We ran r2SCAN meta-GGA on an O atom (bonded to 3 Ga; 2.76 Å from the defect) at an O vacancy (charge 0; the missing O was bonded to 4 Ga; nearest metals Ga at 1.5 Å, Ga at 2.0 Å, Ga at 2.3 Å, Ga at 2.4 Å and Ga at 3.3 Å) in amorphous In-Ga-O with In:Ga = 1:5 (remark: such values missed their lab check; a learned potential made the glass; the sign means little, as η is near 1) and found that its quadrupole coupling C_Q of ¹⁷O is 4.49 MHz and its field-gradient asymmetry η is 0.98.

We ran HSE06 hybrid DFT on the (Al$_{Si}$ + V$_{C}$) complex in 4H-carborundum (minimum-energy configuration at every charge state) (remark: not checked against measurements) and found that its relaxation volume (charge 0) is 1.4 Å³, its slope of the formation energy with tensile biaxial strain in the (001) plane (charge 0) is 62 meV/%, its slope of the formation energy with tensile strain under uniaxial stress along [100] (charge 0, minimum over orientations) is 15 meV/% and its slope of the formation energy with tensile strain under uniaxial stress along [100] (charge 0, maximum over orientations) is 44 meV/%.

We ran ωB97M-V//ωB97X-D3(BJ) on the gas-phase dissociation LaCl2(OSiMe3)⁻ → LaCl2 + OSiMe3⁻ (remark: not checked against measurements) and found that its dissociation energy at 0 K is 3.98 eV.

When an O atom (bonded to 1 In, 2 Ga and 1 Zn; 3.53 Å from the defect) at an O vacancy with one H 3.5 Å away (charge -1; as H on metal; the missing O was bonded to 3 In and 1 Ga; the metals nearest to the vacant site are In at 1.6 Å, In at 1.8 Å, In at 2.2 Å, Zn at 3.5 Å and Ga at 3.6 Å) in amorphous InGaZnO$_{4}$ is calculated with HSE06 on r2SCAN geometries (remark: such values missed their lab check; a learned potential made the glass; metals trap two of the electrons, and in HSE06 such forms are almost never as stable as charge +1), the quadrupole coupling C_Q of ¹⁷O is -2.46 MHz.

When aqueous Si–Si bond cleavage in Si(SiH$_{3}$)$_{3}$-SiH$_{3}$ (a cluster model of silicon) by H2O with the assistance of H$_{3}$PO$_{4}$ (3 extra explicit H2O, [etchant] = 1 M, associative pathway) is calculated with ωB97M-V/SMD//B3LYP-D4 (remark: this method missed its lab check), the Gibbs energy barrier at 25 °C (largest rise from the reactants or any minimum reached first) is 173.4 kJ/mol, the log10 of the Eyring rate per bond in s⁻¹ (25 °C, 1 mol/L of etchant) is -17.6 and the log10 of the second-order Eyring rate constant per bond in L mol⁻¹ s⁻¹ (25 °C, dilute limit) is -17.6.

When interstitial hydrogen in amorphous indium gallium zinc oxide (In:Ga:Zn = 3:1:1) (sample #6 (168 atoms), Fermi level at the CBM, relative to ½H$_{2}$) is calculated with HISS (remark: a learned potential made the glass; not checked against measurements), the formation energy at the most stable site (charge +1) is -0.89 eV.

When the aqueous cleavage of the Si-N bond of Si(SiH3)2(NH2)-NHSiH3 (a cluster model of silicon-rich nitride) by water (helped by H3PO4) (3 extra explicit H2O, [etchant] = 1 M, associative pathway) is calculated with B3LYP-D4/C-PCM (remark: this method missed its lab check; probably overstates the barrier, as another protonated group would leave first; ωB97M-V's Si-N barriers are far below those from measured etch rates), the Gibbs energy rise at 25 °C (between the two points that set ωB97M-V's barrier) is 50.9 kJ/mol.

When an extra Ag atom in amorphous phosphosilicate with eight Si per P (-1 charge state, Fermi level at the middle of the gap, averaged over supercells using the most stable site in each) is calculated with r2SCAN meta-GGA (remark: not checked against measurements; the glass is a bond-switching model), the solution energy (against bulk Ag) is 3.45 eV and the solution energy (against a free Ag atom) is 0.58 eV.

When the reaction SiH3Cl(g) → SiH3* + Cl* (dissociative adsorption) at two top atoms that face each other across a trough (bare Si and bare Si) on H-terminated Si(110) except at the reaction site (1.25 nm² simulation cell) is calculated with transition-state theory on rev-vdW-DF2//r2SCAN+rVV10 (remark: r2SCAN+rVV10 missed its lab check on barriers), the log10 of the rate of crossing the barrier in s⁻¹ (from the gas at 1 Torr, per free site, 400 °C) is 2.4, the log10 of the rate of crossing the barrier in s⁻¹ (from the gas at 1 Torr, per free site, 600 °C) is 2.6, the log10 of the rate of crossing the barrier in s⁻¹ (from the gas at 1 Torr, per free site, 800 °C) is 2.7, the log10 of the rate of crossing the barrier in s⁻¹ (from the gas at 1 Torr, per free site, 1000 °C) is 2.8, the log10 of the rate constant of crossing the barrier in s⁻¹ (from the adsorbed state, 400 °C) is 10.6 and the log10 of the rate constant of crossing the barrier in s⁻¹ (from the adsorbed state, 600 °C) is 10.9.

We ran optB88-vdW//rev-vdW-DF2 on the reaction Si2H6* → 2 SiH3* on Si-terminated CoSi2(111) precovered with 0.7 iPr-dad per nm² (1.49 nm² cell, iPr-dad: 1,4-diisopropyl-1,4-diazabutadiene) (remark: the same calculation in rev-vdW-DF2 missed its lab check on clean surfaces' barriers) and found that its activation barrier from the adsorbed reactant is 0.91 eV, its reverse activation barrier from the separately adsorbed products is 2.29 eV and its energy of the transition state relative to the gas-phase reactant is 0.33 eV.

When the elementary step SiI$_{3}$OCH$_{3}$* → CH$_{3}$O* + SiI$_{3}$* over silicon-terminated ZrSi$_{2}$(021) indexed with c < a < b is calculated with RPBE//rev-vdW-DF2 (remark: the path may rise further; only an estimate, as no saddle converged; further bonds break past the saddle; the reactant is unbound in this method, so this means little), the activation barrier from the adsorbed reactant is 0.34 eV.

We ran HSE06-D3(BJ)//r2SCAN+rVV10 with a CCSD(T) cluster correction on the reaction O-SnBr3* + H2O → O-SnBr2(OH)* + HBr (co-reactant's ligand exchange; following O-H* + SnBr4 → O-SnBr3* + HBr; the grafted Sn is bonded to one O of the surface) on hydroxylated α-cristobalite SiO$_{2}$(101) (single silanols, 4.9 OH/nm²) (computational cell spanning 1.63 nm^2) (remark: not checked against measurements) and found that its adsorption energy before reaction (negative if bound) is -0.87 eV, its reaction energy (from the separated reactants to the separated products) is 0.56 eV, its reaction energy (from the separated reactants to the adsorbed products, before desorption) is 0.16 eV and its desorption energy of the gaseous product is 0.40 eV.